Computed values

compound, space group, method, remark, result
Rb2PdP2, Cmcm, r²SCAN+rVV10, -, theoretical density 4.01 g cm⁻³; E_compound − E_competing phases -93 meV atom⁻¹; E_coh 3.26 eV per atom
CaRuSi, P4/nmm, DFT (r2SCAN), -, calculated bandgap 0.00 eV
CdI2-type ZrSe2, -, DFT (r2SCAN), -, net magnetization 0.00 μB per atom
Ho2CrO6, P21/m, hybrid DFT (HSE06), 4f levels left out, calculated E_g^dir 3.28 eV
Li2PtGe, F-43m, DFT (PBEsol), -, logarithmic average phonon frequency ω_log 11.9 meV; defect-free London length λ_L 33 nm; intrinsic coherence length ξ_0 646 nm; superconducting gap variation over the Fermi surface 20 %; λ × mean-squared phonon energy 231 meV²
ThSbTe, Immm, r²SCAN+D4, -, calculated bandgap 0.09 eV
BiInTe3, R-3m, r²SCAN+rVV10, without LO-TO splitting, highest optical phonon frequency at Γ 158 1/cm
AlSnSbO6, P312, hybrid DFT (HSE06), -, volume 10.4 Å³ per atom
KC2O3F3, P1, hybrid DFT (HSE06), -, calculated bandgap 7.81 eV
Li2ScCuAl4, P4/mmm, DFT (PBE), -, volume 15.9 Å³ per atom
HgBeF4, I41/a, DFT (r2SCAN), -, heat of formation -2.55 eV per atom
ScHf3C4, Pm-3m, DFT (r2SCAN), -, theoretical density 10.44 g cm⁻³; E_compound − E_competing phases 49 meV atom⁻¹; E_coh 7.61 eV per atom; electronic density of states at the Fermi level N(E_F) 0.27 per eV per atom